Q: What does MS1 give for GaAl3N2Sb2 (space group P3m1) (remark: doubtful: it relaxed to a cell whose proportions differ from the given one's by over 8%)?
A: The heat of formation is -0.27 eV/atom.

Q: What does optB88-vdW give for LiCa<sub>2</sub>NTe (space group P4/mmm, no. 123)?
A: The lowest zone-center optical phonon frequency (negative if imaginary) is 114.3 cm⁻¹.

Task: estimate the PET-MAD-S 1.6 (machine-learned potential) result for Ba<sub>2</sub>Cu<sub>3</sub>S<sub>5</sub> (space group Cmmm, no. 65) (+2% biaxial strain in the (001) plane).
Answer: E<sub>strained</sub> − E<sub>unstrained</sub> 9.283 meV atom⁻¹ and half-trace of the in-plane stress tensor (compression negative) 2.918 GPa

Q: What does PET-OMAD-S (machine-learned potential) give for V<sub>5</sub>Mo<sub>2</sub> (space group I4/mmm, no. 139) (remark: without LO-TO splitting)?
A: The ω<sub>max</sub>(Γ) is 284 cm⁻¹.

Q: What does r2SCAN give for argutite (GeO<sub>2</sub>)?
A: The lattice parameter a is 4.411 Å, the unit cell dimension c is 2.870 Å, the crystal density is 6.224 g/cc, the average nearest-neighbor distance ⟨d<sub>NN</sub>⟩ is 1.877 Å, the shortest Ge nearest-neighbour distance is 1.877 Å and the distance from Ge to its farthest first-shell neighbor is 1.909 Å.
Experimentally, GeO2 (P42/mnm) has a = 4.395, c = 2.852 Å (argutite (tetragonal)) and a density of 6.286 g/cm³ (rutile, 293 K, X-ray).

Q: What does r2SCAN give for Ni5PdB6 (space group Cm)?
A: The cell volume per atom is 9.1 Å3/atom.

Q: What does rVV10 give for 1T-VSe<sub>2</sub> (space group P-3m1, no. 164)?
A: The cell volume per atom is 20.8 Å3/atom.

Task: estimate the PBEsol result for WNi (space group Pmma).
Answer: N(E) within ~0.2 eV of E<sub>F</sub> 0.814 states/eV per atom and Fermi velocity averaged over the Fermi surface 3.512 10⁵ m/s

Q: What does PBEsol give for Ba<sub>3</sub>SSe<sub>2</sub> (space group P-3m1, no. 164)?
A: The computed band-gap energy is 1.86 eV.

Task: estimate the r2SCAN+D4 result for Hg<sub>2</sub>Cd<sub>3</sub>S<sub>4</sub>Se (space group R3m, no. 160) (remark: doubtful: the gap is so narrow that the bands may be inverted).
Answer: reciprocal of the direction-averaged inverse hole effective mass 0.162 mₑ

Q: What does HSE06 give for Ba4As5P7 (space group P1)?
A: The crystal density is 4.408 g/cc, the average nearest-neighbor distance ⟨d<sub>NN</sub>⟩ is 2.515 Å, the lattice parameter a is 6.615 Å, the b is 7.988 Å, the unit cell dimension c is 8.427 Å and the mean interatomic distance between phosphorus and its 2 nearest neighbouring atoms is 2.264 Å.

Task: estimate the PBEsol result for Ca<sub>2</sub>CuSi (space group Fm-3m, no. 225) (on the lattice of Ca2AgSi).
Answer: N(E) within ~0.2 eV of E<sub>F</sub> 0.462 states/eV per atom, Fermi velocity averaged over the Fermi surface 5.128 10⁵ m/s, direction-averaged Drude plasma frequency 4.172 eV and product of resistivity and electron mean free path, averaged over directions 15.72 10⁻¹⁶ Ω m²

Task: estimate the BEEF-vdW result for CsCdYF6 (space group P312).
Answer: computed band-gap energy 5.07 eV

Task: estimate the PBEsol result for In4As3Bi (space group Amm2).
Answer: lowest zone-center optical phonon frequency (negative if imaginary) 20.01 cm⁻¹

Task: estimate the LDA result for CaZnBr<sub>2</sub> (space group R-3m, no. 166) (on the lattice of CaHgBr2).
Answer: mean electronic dielectric constant ε<sub>∞</sub> 3.611, polarization-averaged long-wavelength refractive index 1.900 and signed birefringence (n<sub>ε</sub> − n<sub>ω</sub>) -0.093

Task: estimate the LDA result for NaMgAsO4 (space group I-4) (remark: doubtful).
Answer: reciprocal of the direction-averaged inverse hole effective mass 7.569 mₑ

Task: estimate the r2SCAN+SOC result for HfRu<sub>2</sub>Ga (space group Immm, no. 71).
Answer: N(E) within ~0.4 eV of E<sub>F</sub> 0.847 states/eV per atom

Q: What does PBEsol give for SnSi<sub>3</sub> (space group P3m1, no. 156) (-3% uniaxial strain along [0001])?
A: The cell volume per atom is 22.8 Å3/atom.

Task: estimate the r2SCAN+D3(BJ) result for α-MgCl<sub>2</sub> (space group R-3m, no. 166).
Answer: lattice parameter a 3.608 Å, unit cell dimension c 17.42 Å, crystal density 2.415 g/cc and average nearest-neighbor distance ⟨d<sub>NN</sub>⟩ 2.491 Å
As measured, it has a = 3.632, c = 17.795 Å and a density of 2.333 g/cm³ (chloromagnesite, 298 K, X-ray diffraction).

Task: estimate the DD-r2SCANH result for Cu2In2S3O (space group Cm).
Answer: computed band-gap energy 1.56 eV

Task: estimate the r2SCAN result for Na<sub>2</sub>TiTeO<sub>6</sub> (space group R-3, no. 148).
Answer: cell volume per atom 11.0 Å3/atom

Task: estimate the WC result for Rh2NiSb (space group I4/mmm).
Answer: net spin moment 0.09 Bohr magnetons per atom

Q: What does HSE06 give for Cs<sub>2</sub>MoOF<sub>5</sub> (space group I4mm, no. 107) (-3.6% biaxial strain in the (001) plane)?
A: The maximum site-projected spin moment is 0.533 μ_B, the E<sub>strained</sub> − E<sub>unstrained</sub> is 4.022 meV atom⁻¹ and the half-trace of the in-plane stress tensor (compression negative) is -0.831 GPa.

Task: estimate the r2SCAN result for Sc2C (space group R-3m).
Answer: N(E) within ~0.2 eV of E<sub>F</sub> 0.619 states/eV per atom, Fermi velocity averaged over the Fermi surface 1.820 10⁵ m/s, G<sub>H</sub> 51.43 GPa, E<sub>Hill</sub> 128.8 GPa, single-crystal elastic constant C11 215.3 GPa and single-crystal elastic constant C12 58.80 GPa

Q: What does TASK give for InGaSTe2 (space group Cc) (-1.5% biaxial strain in the (001) plane)?
A: The computed band-gap energy is 2.28 eV.

Task: estimate the r2SCAN result for GeHfO3 (space group R3m).
Answer: conduction-band effective mass 0.65 mₑ

Task: estimate the PBEsol result for Fe3Ge (space group Fm-3m) (+1.2% uniaxial strain along [111]) (remark: without LO-TO splitting).
Answer: ω<sub>max</sub>(Γ) 269 cm⁻¹

Task: estimate the r2SCAN result for Hf<sub>2</sub>SnSiO<sub>8</sub> (space group Cmm2, no. 35).
Answer: lattice parameter a 6.555 Å, b 6.600 Å, unit cell dimension c 6.184 Å, crystal density 7.842 g/cc and average nearest-neighbor distance ⟨d<sub>NN</sub>⟩ 1.914 Å

Q: What does r2SCAN give for V<sub>5</sub>Ni (space group Cmmm, no. 65)?
A: The cell volume per atom is 12.7 Å3/atom.

Q: What does HSE06 give for BaSr2Zr3O9 (space group P4/mmm)?
A: The computed lowest direct band-gap energy E<sub>dir</sub> is 5.175 eV.

Q: What does r2SCAN give for Cu2SiS3 (space group Cmc21) (+2% uniaxial strain along [100])?
A: The static k value is 9.6.

Q: What does PBEsol+DMFT give for Hf2VIrO8 (space group Cmm2)?
A: The long-time d-shell moment in the paramagnet (maximum over sites) is 0.133 μ_B and the maximum instantaneous local moment of a d shell is 1.535 μ_B.